{"formula": "MgZn2SSe2(100) slab", "sg": "I-4m2", "case": "film 9.9 angstroms in thickness", "xc": "HSE06 hybrid DFT", "computed smallest direct gap [eV]": 3.182}
{"formula": "NaLi4NBr2(11-20) slab", "sg": "R-3m", "case": "film 9.5 angstroms in thickness", "xc": "HSE12s", "computed smallest direct gap [eV]": 2.106}
{"formula": "BSi2As", "sg": "I-42d", "xc": "TASK", "computed smallest direct gap [eV]": 0.453}
{"formula": "Cu2SiO3(110) slab", "sg": "Cmc2_1", "case": "film 4.7 angstroms in thickness", "xc": "GAM", "computed smallest direct gap [eV]": 1.557}